Simulation summary

At the r2SCAN on HSE06 geometries level, a Zr atom occupying a Hf lattice site in monoclinic HfO₂ (charge -1, spin 1/2, about C1 symmetry, nucleus: Hf with 7 O at 2.04 to 2.26 Å, 3.41 Å from the atom with the most spin) shows a spin density integrated over the atom's Voronoi cell of 0.006 electrons.
According to DD-PBE0 on HSE06 geometries, interstitial Tc in diamond cubic Si [No. 227] (charge 0, spin 1/2, about D2d symmetry, nucleus: Tc with 10 Si at 2.43 to 2.74 Å, part of the defect and with the most spin) (remark: sensitive to the k-mesh) has a spin density integrated over the atom's Voronoi cell of 0.400 electrons.